Ni2B in I4/mcm, +1.2% uniaxial strain along [001] by WC -> N(E) within ~0.2 eV of EF 0.595 states/eV per atom
RhPt2Pd in P4/mmm by r2SCAN+SOC -> N(E) within ~0.2 eV of EF 1.668 states/eV per atom
Y2Sb in P4/nmm by HISS -> N(E) within ~0.2 eV of EF 0.628 states/eV per atom, Hill-averaged shear modulus GH 42.48 GPa, Hill-averaged Young's modulus 105.0 GPa, C11 106.8 GPa, C12 46.55 GPa, C13 32.89 GPa
La2NiZn in Amm2, under 4.5 GPa by HSE06 -> N(E) within ~0.2 eV of EF 0.735 states/eV per atom, mean Fermi speed 2.595 10⁵ m/s
TaS4 in P4/mcc by HLE17 -> N(E) within ~0.2 eV of EF 0.230 states/eV per atom
Rh in P6_3/mmc by vdW-DF2 -> N(E) within ~0.2 eV of EF 1.870 states/eV per atom, mean Fermi speed 3.470 10⁵ m/s
ZrTiGe in I4/mmm by LDA -> N(E) within ~0.2 eV of EF 0.969 states/eV per atom
BaCu2Si in Pmmn by optB88-vdW -> N(E) within ~0.2 eV of EF 0.338 states/eV per atom
CoB in Pnma, biaxially strained by -3% in the (010) plane by r2SCAN+rVV10 -> N(E) within ~0.2 eV of EF 0.143 states/eV per atom, E(ε) − E(0) 24.55 meV atom⁻¹, average of the two in-plane principal stresses (tension taken as positive) -18.32 GPa
Y2TiIn2 in Immm by LDA -> N(E) within ~0.2 eV of EF 1.287 states/eV per atom, spin polarisation near the Fermi level 8.69 %, largest local spin magnetic moment μ_spin 0.712 Bohr magnetons
ZrPt2S2Te4 in P3m1, at 1 GPa by optPBE-vdW -> N(E) within ~0.2 eV of EF 0.460 states/eV per atom
MgTiNiCu in F-43m by SCAN -> N(E) within ~0.2 eV of EF 0.761 states/eV per atom, mean Fermi speed 3.590 10⁵ m/s